compound  symmetry  theory  E$_f$ [eV atom⁻¹]
MgBa$_2$SeO$_6$  Fm$\bar{3}$m  PBEsol+D3(BJ)  -2.24